Calculated properties

Compound & Space group & Case & Method & Result \\
\hline
Ag$_{2}$Cu$_{7}$ & P-31m & neutral copper vacancy defect (VCu) (next to 6 Ag and 6 Cu), supercell of 27 atoms & r2SCAN+D4+SOC & D(E) averaged from about 0.4 eV below to about 0.4 eV above E$_{F}$ 0.277 states/eV per atom \\
(100)-oriented Zr$_{2}$Sn surface & Pnma & 11.8 Å slab & r2SCAN+SOC & WF 3.59 eV \\
(0001)-oriented TaNb$_{2}$Co$_{9}$ surface & R-3m & 6.2 Å slab & PBEsol & D(E) averaged from about 0.2 eV below to about 0.2 eV above E$_{F}$ 1.098 states/eV per atom; spin polarization near the Fermi level -68.02 %; max. atomic spin moment m$_{s}$ 0.983 Bohr magnetons \\
Zr$_{8}$C$_{3}$N$_{2}$ & C2/m & neutral oxygen at an interstitial site (O$_{\mathrm{i}}$), supercell of 26 atoms & PBEsol & D(E) averaged from about 0.4 eV below to about 0.4 eV above E$_{F}$ 0.361 states/eV per atom \\